Crystal  Space group  Theory  Result
lanthanum metaborate  R3̄c  r2SCAN+rVV10  magnetization M 0.00 μB per atom
MnP-type nickel monosilicide  Pnma  PBEsol  magnetization M 0.00 μB per atom
RbSrMg2Sn2  P4/nmm  r2SCAN+rVV10  mass density 3.95 g/cc; energy above the convex hull of competing phases 9 meV per atom; E_coh 2.69 eV atom⁻¹; total density of states (TDOS) at E_F 0.36 per eV per atom
Ti2RuIr2Ge2  I-42d  r2SCAN  compression modulus 217 GPa
Ba₄Bi₃KSr₃Te₃  R3  r2SCAN+rVV10  magnetization M 0.00 μB per atom
Ta3W2Sb  P4/nmm  r2SCAN+rVV10  mass density 15.34 g/cc; energy above the convex hull of competing phases 86 meV per atom; E_coh 7.51 eV atom⁻¹; total density of states (TDOS) at E_F 0.53 per eV per atom
chalcopyrite zinc silicon arsenide  I4̄2d  HSE06+D3  volume 20.8 Å³/atom
RbWO3  Pm-3m  r2SCAN  volume 12.5 Å³/atom